Computed values

Task: estimate the HSE06 on r2SCAN geometries result for an O atom (bonded to 2 In, 1 Ga and 1 Zn; 3.22 Å from the defect) at an O vacancy holding two H (charge +2; as one H on metal and a hydroxyl; the missing O was bonded to 3 In and 1 Zn; nearest metals In at 2.1 Å, In at 2.2 Å, Zn at 2.7 Å, In at 2.7 Å and Zn at 2.9 Å) in amorphous oxide with a metal composition of In:Ga:Zn = 3:1:1 (remark: such values missed their lab check; a learned potential made the glass).
Answer: C_Q(¹⁷O) -2.16 MHz

Q: What does r²SCAN give for an O atom (bonded to 1 Ga and 2 Zn at 1.81 to 2.00 Å) in amorphous gallium-zinc oxide (1:5 Ga:Zn) (no defects, quench #5) (remark: such values missed their lab check; a learned potential made the glass; the sign means little, as η is near 1)?
A: The C_Q(¹⁷O) is -3.88 MHz and the quadrupolar asymmetry parameter η_Q is 0.98.

Task: estimate the LAK on r2SCAN geometries result for an O atom (bonded to 1 In and 2 Ga; 3.37 Å from the defect) at interstitial H (charge -1; as a hydroxyl; nearest metals Zn at 2.4 Å, Ga at 2.5 Å, Zn at 2.6 Å, Ga at 2.6 Å and In at 3.1 Å) in amorphous oxide with a metal composition of In:Ga:Zn = 1:4:1 (remark: such values missed their lab check; a learned potential made the glass; metals trap two of the electrons, and in HSE06 such forms are almost never as stable as charge +1; includes a lasting rearrangement of the glass).
Answer: C_Q(¹⁷O) 5.04 MHz

Task: estimate the r²SCAN result for an O atom (bonded to 4 Ga at 1.87 to 2.22 Å) in amorphous indium-gallium oxide (1:2 In:Ga) (no defects, quench #7) (remark: such values missed their lab check; a learned potential made the glass).
Answer: C_Q(¹⁷O) 2.60 MHz and quadrupolar asymmetry parameter η_Q 0.29